DFT results

r²SCAN, against HSE06's band edges predicts that a Fe interstitial (Fe_i) in diamond-cubic germanium has a defect's donor level, below the conduction-band bottom of 0.31 eV and a defect's deepest level, from the nearer band edge of 0.31 eV. r²SCAN, against HSE06's band edges gives Rh incorporated on the Ga sublattice (Rh_Ga) in beta-gallium oxide a defect's donor level, below the conduction-band bottom of 2.38 eV and a defect's deepest level, from the nearer band edge of 1.80 eV. r²SCAN, against HSE06's band edges gives a F interstitial (F_i) in weberite-type TaLa3O7 a defect's donor level, below the conduction-band bottom of 3.48 eV, a defect's deepest level, from the nearer band edge of 1.51 eV and a defect's acceptor level, above the valence-band top of 1.51 eV. a hydrogen-like model (on r²SCAN's band mass) predicts that a Li interstitial (Li_i) in orthorhombic Al2YN3 (Cmc21) (remark: a hydrogen-like estimate) has a defect's donor level, below the conduction-band bottom of 0.05 eV and a defect's deepest level, from the nearer band edge of 0.05 eV. a hydrogen-like model (on r²SCAN's band mass) predicts that Co incorporated on the Fe sublattice (Co_Fe) in marcasite iron ditelluride (Pnnm) (remark: a hydrogen-like estimate) has a defect's donor level, below the conduction-band bottom of 0.01 eV and a defect's deepest level, from the nearer band edge of 0.01 eV. r²SCAN+rVV10, against HSE06's band edges predicts that a F interstitial (F_i) in orthorhombic InAsS3 (Cmc21) has a defect's donor level, below the conduction-band bottom of 0.99 eV, a defect's acceptor level, above the valence-band top of 0.50 eV and a defect's deepest level, from the nearer band edge of 0.50 eV. r²SCAN, against HSE06's band edges gives V on Ti's site in Ti2Sn3O10 (Cmm2) a defect's donor level, below the conduction-band bottom of 1.76 eV, a defect's acceptor level, above the valence-band top of 2.76 eV and a defect's deepest level, from the nearer band edge of 1.76 eV. r²SCAN, against HSE06's band edges gives an O interstitial (O_i) in trigonal thallium pyrovanadate (P-3m1) a defect's donor level, below the conduction-band bottom of 2.77 eV, a defect's acceptor level, above the valence-band top of 1.22 eV and a defect's deepest level, from the nearer band edge of 1.22 eV. a hydrogen-like model (on r²SCAN's band mass) predicts that an Al interstitial (Al_i) in orthorhombic zinc silicate (Pbca) (remark: a hydrogen-like estimate) has a defect's donor level, below the conduction-band bottom of 0.08 eV. r²SCAN, against HSE06's band edges gives Ru on Ti's site in Ti9SnO20 (C2/m) a defect's donor level, below the conduction-band bottom of 1.78 eV, a defect's acceptor level, above the valence-band top of 2.26 eV and a defect's deepest level, from the nearer band edge of 1.66 eV. r²SCAN, against HSE06's band edges predicts that a Ni interstitial (Ni_i) in tetragonal ZnBeSi2P4 (I-4) has a defect's donor level, below the conduction-band bottom of 1.59 eV and a defect's deepest level, from the nearer band edge of 0.38 eV. r²SCAN+rVV10, against HSE06's band edges gives a Ni interstitial (Ni_i) in tetragonal Sn2ZnMgAs4 (I-4) a defect's donor level, below the conduction-band bottom of 0.66 eV and a defect's deepest level, from the nearer band edge of 0.31 eV. r²SCAN+rVV10, against HSE06's band edges gives K incorporated on the Cd sublattice (K_Cd) in trigonal CdMg4Se5 (P3m1) a defect's donor level, below the conduction-band bottom of 2.21 eV, a defect's acceptor level, above the valence-band top of 0.64 eV and a defect's deepest level, from the nearer band edge of 0.64 eV. r²SCAN, against HSE06's band edges predicts that interstitial Se in La3Ga5O12 (Ia-3d) has a defect's donor level, below the conduction-band bottom of 2.47 eV, a defect's acceptor level, above the valence-band top of 3.65 eV and a defect's deepest level, from the nearer band edge of 2.31 eV. a hydrogen-like model (on r²SCAN+rVV10's band mass) gives a N interstitial (N_i) in tetragonal CdSb2 (I4122) (remark: a hydrogen-like estimate) a defect's donor level, below the conduction-band bottom of 0.00 eV. r²SCAN, against HSE06's band edges gives Pt on Al's site in InAlP2 (P-4m2) a defect's donor level, below the conduction-band bottom of 1.74 eV, a defect's acceptor level, above the valence-band top of 1.01 eV and a defect's deepest level, from the nearer band edge of 1.01 eV.